First-principles data

We ran optB88-vdW//rev-vdW-DF2 on CH$_{2}$C(CH)O/Ni(111) (remark: the same calculation in rev-vdW-DF2 missed its lab check) and found that its formation energy (against CH4(g), H2O(g) and H2(g)) is 3.65 eV.